{"compound": "Ag", "space_group": "Fm-3m", "system": "fully relaxed (001)[100] shear deformation", "method": "RPBE", "true stress in shear at 14% strain [GPa]": 2.08}
{"compound": "TaN", "space_group": "P-6m2", "system": "WC-type phase, under pure shear stress on (11-22) along [11-2-3]", "method": "DFT (PBEsol)", "true stress in shear at 21% strain [GPa]": 48.0, "true stress in shear at 24.5% strain [GPa]": 50.6, "true stress in shear at 28% strain [GPa]": 49.6, "true stress in shear at 31.5% strain [GPa]": 37.7}
{"compound": "Si", "space_group": "Fd-3m", "system": "ordered alloy with As on 1 of 16 Si sites, neutral Si15As cell of symmetry F-43m, in shear on (111) along [11-2], other stresses relaxed", "method": "DFT (PBEsol)", "true stress in shear at 1.4% strain [GPa]": 0.50, "true stress in shear at 3.5% strain [GPa]": 1.15, "true stress in shear at 7% strain [GPa]": 1.98, "true stress in shear at 10.5% strain [GPa]": 2.74, "true stress in shear at 14% strain [GPa]": 3.68, "true stress in shear at 17.5% strain [GPa]": 4.59}
{"compound": "GaAs", "space_group": "F-43m", "system": "in shear on (001) along [100], other stresses relaxed", "method": "r2SCAN meta-GGA", "true stress in shear at 21% strain [GPa]": 11.1, "true stress in shear at 24.5% strain [GPa]": 12.0, "true stress in shear at 28% strain [GPa]": 12.6, "true stress in shear at 29.9% strain [GPa]": 12.7, "true stress in shear at 31.5% strain [GPa]": 12.7, "true stress in shear at 33.2% strain [GPa]": 12.3}
{"compound": "Al2O3", "space_group": "R-3c", "system": "corundum structure, (0001)[2-1-10] shear, all other stress components relaxed", "method": "RPBE", "true stress in shear at 17.5% strain [GPa]": 14.1, "true stress in shear at 17.9% strain [GPa]": 13.7, "true stress in shear at 18.4% strain [GPa]": 13.3, "true stress in shear at 19.2% strain [GPa]": -0.67}
{"compound": "CoSi2", "space_group": "Fm-3m", "system": "fluorite-type structure, under a constant hydrostatic pressure of 4 GPa, in shear on (001) along [110], other stresses relaxed, stress and strain counted from the hydrostatic state", "method": "r2SCAN meta-GGA", "remark": "the structure may change to another form before the highest stress; past the first instability in r2SCAN", "true stress in shear at 28% strain [GPa]": 25.1, "true stress in shear at 31.5% strain [GPa]": 28.2, "true stress in shear at 35% strain [GPa]": 30.4, "true stress in shear at 38.5% strain [GPa]": 31.0, "true stress in shear at 42% strain [GPa]": 30.1}
{"compound": "C", "space_group": "Fd-3m", "system": "under a constant hydrostatic tension of 2 GPa, in shear on (111) along [11-2], other stresses relaxed, stress and strain counted from the hydrostatic state", "method": "RPBE", "true stress in shear at 1.4% strain [GPa]": 6.63, "true stress in shear at 3.5% strain [GPa]": 16.3, "true stress in shear at 7% strain [GPa]": 31.3, "true stress in shear at 10.5% strain [GPa]": 45.0, "true stress in shear at 14% strain [GPa]": 57.2, "true stress in shear at 17.5% strain [GPa]": 67.7}
{"compound": "ZnO", "space_group": "P6_3mc", "system": "wurtzite, (11-22)[11-2-3] shear, all other stress components relaxed", "method": "RPBE", "true stress in shear at 19.2% strain [GPa]": 6.26, "true stress in shear at 21% strain [GPa]": 5.73}
{"compound": "AlN", "space_group": "P6_3mc", "system": "ordered substitutional alloy with P occupying 1/8 of the N sites, wurtzite, charge-neutral Al8N7P supercell, space group P3m1, (10-10)[-12-10] shear, other stress components relaxed", "method": "DFT (PBEsol)", "true stress in shear at 1.4% strain [GPa]": 1.36, "true stress in shear at 3.5% strain [GPa]": 3.36, "true stress in shear at 7% strain [GPa]": 6.47, "true stress in shear at 10.5% strain [GPa]": 9.09, "true stress in shear at 14% strain [GPa]": 10.9, "true stress in shear at 15.8% strain [GPa]": 11.4}
{"compound": "ZrN", "space_group": "Fm-3m", "system": "fully relaxed (001)[110] shear deformation", "method": "r2SCAN meta-GGA", "true stress in shear at 1.4% strain [GPa]": 1.77, "true stress in shear at 3.5% strain [GPa]": 4.44, "true stress in shear at 7% strain [GPa]": 9.02, "true stress in shear at 10.5% strain [GPa]": 13.8, "true stress in shear at 14% strain [GPa]": 18.4, "true stress in shear at 17.5% strain [GPa]": 22.5}
{"compound": "Fe", "space_group": "Im-3m", "system": "fully relaxed (112)[-1-11] shear deformation", "method": "r2SCAN meta-GGA", "remark": "functionals differ widely for this metal", "true stress in shear at 18.9% strain [GPa]": 4.50, "true stress in shear at 21% strain [GPa]": 4.41, "true stress in shear at 24.5% strain [GPa]": 3.87}
{"compound": "SiO2", "space_group": "P3_121", "system": "α-quartz phase, sheared on the (0001) plane in the [-12-10] direction, remaining stresses relaxed to zero", "method": "RPBE", "remark": "the indices depend on the axes' setting, which may be turned 180° about c from the usual one", "true stress in shear at 10.5% strain [GPa]": 5.32}